Within r2SCAN, a Zn atom (bonded to 4 O; 3.25 Å from the defect) at an O vacancy holding one H (charge +1; as H on metal; the missing O was bonded to 1 In, 1 Ga and 1 Zn; nearest metals Ga at 1.9 Å, In at 2.1 Å, Zn at 2.2 Å, Ga at 3.5 Å and Zn at 3.6 Å) in amorphous phase of In-Ga-Zn-O with 1:4:1 cation stoichiometry (remark: not checked against measurements; a learned potential made the glass; without the cell's charged background, about 0.2 eV higher per unit of positive charge; with the core hole its sign may differ) is found to have a ΔE_B(Zn 1s, initial state) with respect to the pristine-film Zn average of 0.14 eV and a Zn 1s BE shift (initial state only, same atom, defective minus pristine) of 0.02 eV. Within r2SCAN, a Zn atom (bonded to 5 O; 2.48 Å from the defect) at interstitial H (charge +1; as a hydroxyl; nearest metals Zn at 2.5 Å, In at 2.7 Å, Zn at 2.7 Å, In at 2.8 Å and Ga at 3.1 Å) in amorphous In-Ga-Zn oxide (In:Ga:Zn = 2:3:1) (remark: not checked against measurements; a learned potential made the glass; includes a lasting rearrangement of the glass; without the cell's charged background, about 0.2 eV higher per unit of positive charge; with the core hole its sign may differ) is found to have a ΔE_B(Zn 1s, initial state) with respect to the pristine-film Zn average of -0.34 eV and a Zn 1s BE shift (initial state only, same atom, defective minus pristine) of 0.01 eV. Within r2SCAN, a Zn atom (bonded to 4 O; 3.95 Å from the defect) at interstitial H (charge -1; as a hydroxyl; nearest metals In at 2.2 Å, Zn at 2.3 Å, Zn at 2.3 Å, Zn at 2.5 Å and Zn at 2.8 Å) in a-InZnO (In:Zn = 1:1) (remark: not checked against measurements; a learned potential made the glass; it may ionize in a larger cell; metals trap two of the electrons, and in HSE06 such forms are almost never as stable as charge +1; without the cell's charged background, about 0.2 eV higher per unit of positive charge; with the core hole its sign may differ) is found to have a ΔE_B(Zn 1s, initial state) with respect to the pristine-film Zn average of 0.07 eV and a Zn 1s BE shift (initial state only, same atom, defective minus pristine) of -0.12 eV. Within r2SCAN, a Zn atom (bonded to 4 O; to 5 O without the defect; 3.08 Å from the defect) at an O vacancy holding one H (charge -1; as H on metal; the missing O was bonded to 1 Ga and 3 Zn; nearest metals Zn at 1.7 Å, Ga at 1.8 Å, Zn at 2.1 Å, Zn at 2.1 Å and Ga at 3.4 Å) in amorphous phase of In-Ga-Zn-O with 1:3:6 cation stoichiometry (remark: not checked against measurements; a learned potential made the glass; it may ionize in a larger cell; metals trap two of the electrons, and in HSE06 such forms are almost never as stable as charge +1; without the cell's charged background, about 0.2 eV higher per unit of positive charge; with the core hole its sign may differ) is found to have a ΔE_B(Zn 1s, initial state) with respect to the pristine-film Zn average of -0.18 eV and a Zn 1s BE shift (initial state only, same atom, defective minus pristine) of -0.03 eV. A Zn atom (neighbours O at 1.91, 1.99, 2.00 and 2.10 Å; nearest metal Zn at 2.84 Å) in amorphous In-Zn oxide (In:Zn = 1:2) (defect-free, quenched sample 4) was studied in r2SCAN (remark: not checked against measurements; a learned potential made the glass), where its ΔE_B(Zn 1s, initial state) with respect to the pristine-film Zn average equals 0.05 eV. A Zn atom (bonded to 5 O; 3.92 Å from the defect) at an O vacancy (charge 0; the missing O was bonded to 1 In, 2 Ga and 1 Zn; nearest metals Ga at 1.8 Å, In at 1.8 Å, Zn at 2.5 Å, Ga at 2.5 Å and Ga at 3.5 Å) in amorphous phase of In-Ga-Zn-O with 3:2:1 cation stoichiometry was studied in r2SCAN (remark: not checked against measurements; a learned potential made the glass; with the core hole its sign may differ), where its ΔE_B(Zn 1s, initial state) with respect to the pristine-film Zn average equals 0.01 eV and its Zn 1s BE shift (initial state only, same atom, defective minus pristine) equals 0.03 eV. Within r2SCAN, a Zn atom (neighbours O at 1.91, 1.96, 1.98 and 2.18 Å; nearest metal Ga at 2.78 Å; 3.26 Å from the defect) at an O vacancy (charge +2; the missing O was bonded to 1 In, 1 Ga and 2 Zn; nearest metals Zn at 1.5 Å, Ga at 2.3 Å, In at 2.4 Å, Ga at 3.2 Å and Zn at 3.3 Å) in amorphous InGaZnO4 with a low mass density of 5.53 g cm⁻³ (remark: not checked against measurements; a learned potential made the glass; without the cell's charged background, about 0.2 eV higher per unit of positive charge; with the core hole its sign may differ) is found to have a ΔE_B(Zn 1s, initial state) with respect to the pristine-film Zn average of -0.27 eV and a Zn 1s BE shift (initial state only, same atom, defective minus pristine) of 0.43 eV. Within r2SCAN, a Zn atom (bonded to 4 O; 2.60 Å from the defect) at interstitial H (charge -1; as a hydroxyl; nearest metals Zn at 2.3 Å, Zn at 2.5 Å, Zn at 2.5 Å, Zn at 2.6 Å and Ga at 2.9 Å) in amorphous phase of In-Ga-Zn-O with 1:1:4 cation stoichiometry (remark: not checked against measurements; a learned potential made the glass; it may ionize in a larger cell; metals trap two of the electrons, and in HSE06 such forms are almost never as stable as charge +1; includes a lasting rearrangement of the glass; without the cell's charged background, about 0.2 eV higher per unit of positive charge; with the core hole its sign may differ) is found to have a ΔE_B(Zn 1s, initial state) with respect to the pristine-film Zn average of 0.36 eV and a Zn 1s BE shift (initial state only, same atom, defective minus pristine) of 0.09 eV.